Computed values

Task: estimate the r²SCAN+rVV10 result for Hf(OtBu)4 adsorbed on β-Si3N4(0001) with 6.0 NH2 and 6.0 NH per nm² (coverage 0.67 × 10¹⁴ cm⁻², molecular state).
Answer: shortest nonbonded distance from adsorbate Hf to surface H 3.49 Å, largest change in Hf-O bond length on adsorption 0.020 Å and largest change in C-O bond length on adsorption 0.017 Å